First-principles data

The point defect Ag_Pd in Au2PdSn (I-4m2) (1-in-8 replacement) was studied in DFT (r2SCAN) (remark: doubtful), where its DOS within ~0.4 eV of EF equals 0.413 states/eV per atom.
Sb substituting for Sn in Ni10Sn3 (P63/m) (1 in 6) was studied in DFT-LDA, where its DOS within ~0.4 eV of EF equals 1.185 states/eV per atom.
Within DFT-LDA, BaSrZn2Sn2 (P-3m1) is found to have a DOS within ~0.4 eV of EF of 0.254 states/eV per atom.
Li substituting for W in WP2 (Cmc21) (12.5% Li) was studied in hybrid DFT (HSE06), where its DOS within ~0.4 eV of EF equals 0.165 states/eV per atom.
Within hybrid DFT (HSE06), the point defect V_O^{0} in Cu6O8Sc (Fm-3m) (periodic cell with 30 atoms) is found to have a DOS within ~0.4 eV of EF of 0.296 states/eV per atom.
Within HISS, the point defect Sb_Te (site 4 of 5) in Pt5S2Se3Te5 (P3m1) (1-in-15 replacement) is found to have a DOS within ~0.4 eV of EF of 0.167 states/eV per atom.
Al3CuLiNiY3 (P-62c) was studied in DFT (r2SCAN), where its DOS within ~0.4 eV of EF equals 0.722 states/eV per atom.
The point defect Hf_Ta (14-fold site) in Ta8V (I4/mmm) (1-in-24 replacement) was studied in r2SCAN+SOC, where its DOS within ~0.4 eV of EF equals 1.389 states/eV per atom.
Within BEEF-vdW, the point defect Zr_Ge^{0} in Cu2GeSb2SiZr2 (P-4m2) (periodic cell with 32 atoms) is found to have a DOS within ~0.4 eV of EF of 0.392 states/eV per atom.
Within DFT (r2SCAN), the point defect Ga_Zn in Rh2TaZn (I4/mmm) (1-in-8 replacement) is found to have a DOS within ~0.4 eV of EF of 0.317 states/eV per atom.
A neutral Mn vacancy (8-fold site) in Ti2WMn3 (P4/mmm) (24-atom cell) was studied in SOGGA, where its DOS within ~0.4 eV of EF equals 0.791 states/eV per atom, its spin polarization near EF equals -14.06 %, its cell spin magnetic moment equals 1.28 μ_B and its largest local spin magnetic moment μ_spin equals 1.107 μ_B.
A neutral Hf-on-Zr antisite (site 2 of 3) in HfZrCN (P3m1) (36-atom cell) was studied in hybrid DFT (HSE06), where its DOS within ~0.4 eV of EF equals 0.187 states/eV per atom.